A random solid solution of HfSe₁.₇₇₈S₀.₂₂₂ in P3̄m1, trigonal was studied in HSE06 hybrid DFT, where its band gap from the valence band maximum to the conduction band edge at M equals 1.37 eV and its energy of the lowest conduction band near the k-point (0, 0.29, 0.26) above the valence-band top equals 1.59 eV.

Within r2SCAN+rVV10 with HSE06 band edges, O on Se's site in β-GeSe2 in P21/c (site 4e at 0.43 0.17 0.4, in the growth that favours it most) is found to have a formation energy (EF = Eg/2) of 0.49 eV.

A N substitutional on O (N_O) in monoclinic Ga₂O₃ was studied in r2SCAN meta-GGA, where its metastable (+4/+3) level relative to the valence band maximum equals 0.09 eV and its metastable (+3/+2) level relative to the valence band maximum equals -0.08 eV.

Within HSE06 hybrid DFT, the (110) surface of MoDyO₄Cl in C2/m, monoclinic (outermost layer Cl, subsurface O, from the bulk band edges) (remark: 4f levels left out) is found to have an electron affinity of 5.4 eV.

Within r2SCAN with HSE06 band edges, the H interstitial (Hᵢ) in Cu₂AgPS₄ in I4̄2m, tetragonal is found to have an E_ZPL (hole capture, initial charge 0) of 1.69 eV, a structural relaxation energy after a defect of charge 0 captures a hole of 0.53 eV, a mean phonon energy of the q → q + 1 hole-capture transition with q = 0 of 23 meV, a lower limit of the Huang-Rhys parameter for hole capture at q = 0 of 22.8, a classical barrier ΔEb for non-radiative hole capture in the 0 charge state of 0.64 eV and a vertical emission energy for radiative hole capture by the 0 state of 1.16 eV.

Within r2SCAN with HSE06 band edges, S vacancy in BiIrS in P213 (in the growth that favours it most) (remark: further charges may be stable) is found to have a defect formation energy at the valence band maximum (q = 0) of 2.29 eV and a defect formation energy at the valence band maximum (q = -1) of 3.47 eV.

The (100) surface of BaSrMnSe3 in Pnma (ending in Sr over Se, Ba, Se, Mn and Se) was studied in r2SCAN+rVV10, where its outward relaxation of surface Sr atoms relative to the slab center equals -0.49 Å.

The (111) surface of Heusler ScPd2Al in Fm-3m (ending in half a plane of Pd over Sc and, on the other side, ending in half a plane of Pd over Al) was studied in r2SCAN meta-GGA, where its surface energy γ̄ (mean of top and bottom surfaces) equals 1.62 J m⁻² and its average isotropic surface stress (positive = tensile) equals 1.5 N/m.